As measured, BaSe (Fm-3m) has a bulk modulus of 43 GPa (high-pressure x-ray diffraction).
Task: estimate the PBEsol result for rock-salt barium selenide (Fm-3m) ((001) plane strained biaxially by +1.5%).
Answer: K0 36 GPa

As measured, InN (P63mc) has a formation enthalpy of -4.2 kcal/mol (298 K).
Q: What does PET-OMat-S (machine-learned potential) give for rock-salt InN (Fm-3m)?
A: The enthalpy of formation is 0.2 eV/atom.